[r2SCAN] MnFeAl₁₂ (Amm2, no. 38): ΔEf = -0.12 eV atom⁻¹
[HSE06] FeNi₆Rh₂ (C2/m, no. 12): calculated electronic band gap = 0.00 eV